Calculations on a Pb(Ag) center in Sn2InAg [No. 123] (1 in 9) with HSE06 yield a N(E) within ~0.4 eV of E_F of 0.373 states/eV per atom.
With TM, we obtain for Mo5W2Nb [No. 139] a N(E) within ~0.4 eV of E_F of 0.490 states/eV per atom.
With optB88-vdW, we obtain for a Pt(Au) center in Sn3AuBa2 [No. 69] (1 in 4) a N(E) within ~0.4 eV of E_F of 0.439 states/eV per atom.
With MS1, we obtain for a Lu(Yb) center in Cr2YbSi2 [No. 139] (1 in 5) (remark: doubtful: the cell isn't fully relaxed; 4f moments left out) a N(E) within ~0.4 eV of E_F of 0.548 states/eV per atom, a DOS spin polarization near E_F of 2.67 %, a total spin magnetic moment of the cell of 0.561 μB and a largest local magnetic moment (spin contribution) of 2.741 μB.